Computed values

3C-aluminum nitride(110) slab, 4.7 Å film / LDA / electron affinity χ: 3.61 eV; vs experiment: AlN (wurtzite, P63mc): electron affinity = 1.9 eV (298 K)
NiCo$_{3}$Si$_{8}$ (space group Cmmm), neutral Si vacancy defect (v$_{Si}$) (next to 4 Co), 24-atom cell / PBEsol / DOS near E$_{F}$ (about ±0.4 eV): 0.355 states/eV per atom
GeSi$_{3}$C$_{3}$Sn (space group P3m1), neutral C vacancy defect (v$_{C}$) (site 1 of 3), under -1.5% of biaxial strain in the (0001) plane (on the ordered crystal's own axes), 32-atom cell, from the pure elements / PET-MAD-S 1.6 (machine-learned potential) / E$_{form}$: 0.02 eV
sodium sulfate-V, substitutional F impurity at the O site (F$_{O}$), 1 in 16 / PBEsol / substitution energy: 1.04 eV
NaCuAs(11-20) slab (space group P6$_{3}$/mmc), 4.1 Å film / PBE / vacuum work function: 4.57 eV
TiW$_{7}$ (space group Cmmm) / r2SCAN / cell length a: 3.167 Å / b lattice parameter: 4.491 Å / cell parameter along the c axis: 17.91 Å
gold(III) oxide(010) slab (space group Fdd2), 12.8 Å film / r2SCAN / ionization energy: 6.71 eV
InAlPAs (space group R3m), neutral Al vacancy defect (v$_{Al}$), 28-atom cell / PBE / mean radial shift ⟨Δr⟩ of the defect's first neighbours (negative if inward): -0.108 Å / largest displacement of a host atom: 0.606 Å
InAlS$_{3}$ (space group R3c) / PBE / cell volume per atom: 19.9 Å³ per atom
A15 V$_{3}$Au, substitutional Ni impurity at the Au site (Ni$_{Au}$), 1 in 8 / PBEsol (remark: doubtful) / net μ$_{spin}$ per cell: 3.248 μ_B
Ba3Sr (space group Fm-3m), (110) surface, 3.4 Å film / PBE (remark: doubtful: it includes the strain energy of another functional's geometry) / surface energy: 0.37 J m-2
tetragonal scheelite bismuth vanadate, substitutional Cl impurity at the O site (Cl$_{O}$), 3.12% Cl / PBEsol / computed largest gap near E$_{F}$: 1.786 eV / computed highest occupied to lowest unoccupied eigenvalue gap: 0.147 eV
Pb$_{2}$SSe (space group P3m1) / PBE+rVV10L / harmonic average of the effective mass of holes over crystal directions: 0.245 m₀
CrSi2-type HfSn$_{2}$ / r2SCAN (remark: doubtful: it includes the strain energy of another functional's geometry) / E$_{form}$: -0.26 eV/atom
BiSbSeTe2 (space group R3m), sheet, 1 layer / r²SCAN+rVV10 (remark: doubtful) / ionization energy: 5.74 eV
YNbV5Sn6 (space group Cmm2) / SCAN (remark: doubtful: it includes the strain energy of another functional's geometry) / E$_{form}$: -0.32 eV/atom
HgZnSeTe (space group P2) / PBE / computed highest occupied to lowest unoccupied eigenvalue gap: 0.054 eV
TaMo$_{4}$, slab cut parallel to the (0001) plane, about 14 Å thick ({111} on the underlying cubic axes) / PBEsol / cell length a: 4.467 Å / ⟨d$_{NN}$⟩: 2.621 Å / thickness d from the bottommost to the topmost atom: 12.16 Å
zinc-blende AlP (space group F-43m), (110) surface, 15.6 Å film / HSE06@PBE / computed direct band gap: 2.457 eV; vs experiment: bulk AlP (F-43m): smallest direct gap = 3.6 eV (298 K)
InAlP2 (space group P-4m2), (100) surface, 10.0 Å film / PET-OMat-S+D3(BJ) (machine-learned potential) / surface energy: 0.96 J m-2
Ga$_{2}$AlP$_{3}$(11-20) slab (space group P3m1), 7.7 Å film / PBE+D3 / computed energy gap: 1.32 eV
Hf$_{2}$TiSnO$_{8}$ (space group Immm), neutral O vacancy defect (v$_{O}$) (next to 2 Hf and 1 Sn), 24-atom cell, from the pure elements / SevenNet-l3i5 (machine-learned potential) / E$_{form}$: 4.88 eV
orthorhombic magnesium silicon nitride, substitutional S impurity at the N site (S$_{N}$) (site 1 of 2), 1 in 16 / MACE-MPA-0 (machine-learned potential) / substitution energy: 1.96 eV
AuAg$_{3}$, slab cut parallel to the (111) plane, about 10 Å thick / LDA / vacuum work function: 4.99 eV
YAlO3 (space group R32) / r2SCAN / conduction-band effective mass: 0.52 m₀
CoNiGeSi3 (space group R3m), (11-20) surface, 3.9 Å film / LDA / vacuum work function: 4.71 eV
wurtzite cadmium selenide, neutral Cd vacancy defect (v$_{Cd}$), 36-atom cell, Cd-rich / PBEsol / E$_{form}$: 3.30 eV
W$_{3}$Se$_{5}$S, substitutional Sb impurity at the Se site (Sb$_{Se}$) (site 2 of 3) in a sheet, 1 in 20 / BLYP (remark: doubtful) / vacuum work function: 4.74 eV
TaW$_{3}$GeSi$_{7}$ (space group Cm), substitutional Ti impurity at the W site (Ti$_{W}$) (site 1 of 3), 16.7% Ti / r2SCAN / DOS near E$_{F}$ (about ±0.4 eV): 0.224 states/eV per atom
hafnium monosilicide, slab cut parallel to the (100) plane, about 14 Å thick / LDA / vacuum work function: 3.06 eV
scandium aluminate(11-20) slab (space group R3c), 10.1 Å film / PBEsol / ionization energy: 6.68 eV
Sb2SSeTe (space group R3m), sheet, 3 layers / PBE+D3 (remark: doubtful) / electron affinity χ: 4.51 eV